Calculated properties

| compound | symmetry | case | theory | remark | result |
|---|---|---|---|---|---|
| Fe6GaMg | P4/mmm | - | SevenNet-0 (machine-learned potential) | - | elastic stiffness c44 68.32 GPa; ν_VRH 0.370 |
| PbHgSn2SeS3 | Cm | - | LDA | doubtful: it includes the strain energy of another functional's geometry | formation energy -0.43 eV per atom |
| K2BaMnV2O8 | P-3m1 | biaxially strained by +2% in the (11-20) plane, cell otherwise fixed | HSE06 | - | maximum local spin moment 4.565 μ_B |
| La3Pt2N3P2 | I4/mmm | on the lattice of La3Ni2N3P2 | HISS | - | DOS within ~0.2 eV of E_F 0.199 states/eV per atom |